Calculated properties

crystal & case & method & remark & result \\
\hline
α-cristobalite SiO2(101) with 4.9 single silanols per nm² & reaction O-H* + Al(NMe2)3 → O-Al(NMe2)2* + HNMe2 (first ligand exchange), 1.63 nm² cell & r2SCAN+rVV10 & - & change in the cell's outward dipole (after the step, with any gaseous product gone, from the surface before the step) 0.52 e Å \\
F/Si(100)-(2×1) with F-Si-Si-F dimers & etch step (*Si)2SnF2 → the surface without it + SnF2(g) (SnF2 leaving; once the site has reacted with 1 F2; Sn in place of the reacting Si atom), cell area 1.18 nm² & r2SCAN+rVV10 & the saddle covers only a later part of the step; the saddle may be that of another motion & change in the cell's outward dipole (at the transition state, from the surface before the step) 0.70 e Å; Hirshfeld charge of the reacting Sn atom (at the transition state) 0.62 e \\